First-principles data

Compound & Symmetry & Case & Method & Remark & Isotropic ⁹¹Zr HFCC [MHz] \\
\hline
monoclinic ZrO2 & P21/c & interstitial F next to interstitial H, charge +1, spin 1/2, about C1 symmetry, nucleus: Zr with 7 O at 2.06 to 2.33 Å and 1 F at 2.25 Å, 2.23 Å from the atom with the most spin & DD-PBE0 on HSE06 geometries & the isotropic part is numerically unsure by about 3 MHz; the isotropic part lacks core polarization & 3.67 \\